First-principles data

With vdW-DF2, we obtain for Pt2IrCu3 (space group P4/mmm) a density of states within about 0.2 eV of the Fermi energy of 1.171 states/eV per atom. Calculations on LaNiGe2Sn (space group I4mm) with DFT (LDA) yield a density of states within about 0.2 eV of the Fermi energy of 0.270 states/eV per atom. Calculations on CdSnAsSb (space group R3m) (+4.5% uniaxial strain along [0001]) with DFT-PBEsol yield a wavenumber of the lowest-lying optical phonon at the Brillouin zone centre (negative if imaginary) of 38.71 cm-1. With DFT-PBEsol, we obtain for rock-salt TaC (space group Fm-3m) (under biaxial strain of -1% in the (110) plane) a density of states within about 0.2 eV of the Fermi energy of 0.304 states/eV per atom, an average v_F of 9.649 10⁵ m/s, an energy relative to the unstrained structure of 4.534 meV/atom and an average in-plane stress (tensile positive) of -6.963 GPa. Calculations on Rh3Al (space group P4/mbm) (on the lattice of Pd3Al) with DFT-r2SCAN yield a room-temperature resistivity of 22.6 micro-ohm cm. Calculations on BaAuSn3 (space group I4mm) with DFT-HSE06 yield a formation energy of -0.54 eV/atom. With r2SCAN+D3(BJ), we obtain for LiC2N3 (space group Cmcm) (remark: doubtful) a directionally averaged hole effective mass (harmonic mean) of 2.479 m_0. With DFT-r2SCAN, we obtain for NaCl-type InTe (under biaxial strain of -2.4% in the (111) plane) (remark: without LO-TO splitting) a top zone-centre optical mode of 90 cm-1. Calculations on AuZn (space group Pm-3m) (on the lattice of AuCu) with DFT-r2SCAN yield a density of states within about 0.2 eV of the Fermi energy of 0.214 states/eV per atom and an average v_F of 16.05 10⁵ m/s. Calculations on rutile SnO2 (space group P42/mnm) (at 4.5 GPa) with DFT-HSE06 yield a theoretical electronic band gap of 3.17 eV. Measurements on SnO2 (P42/mnm) at ambient pressure find a band gap of 3.6 eV (bulk). With PBEsol+DMFT, we obtain for NbAlC (space group P4/nmm) a largest paramagnetic-state d-shell local moment at long times of 0.076 Bohr magnetons, a highest instantaneous on-site magnetic moment of the d electrons of 1.671 Bohr magnetons and a quasiparticle mass enhancement 1/Z of 1.044. With DFT-HSE06, we obtain for Zn7Se3Te4 (space group R3m) a theoretical smallest valence-to-conduction band gap at the same k-point of 1.432 eV and a directionally averaged hole effective mass (harmonic mean) of 0.317 m_0.